Simulation summary

Q: What does DFT (r2SCAN) give for a tellurium-on-arsenic substitution (site 1 of 2) in monoclinic ordered In0.5Al0.5As0.25Sb0.75 (space group Pm, no. 6) (1 in 4) (remark: doubtful)?
A: The ΔE_sub is 0.70 eV.

Task: estimate the DFT (LDA) result for Al substituting for Ge in a sheet of GeSe2 (8.33% Al).
Answer: work function φ 4.75 eV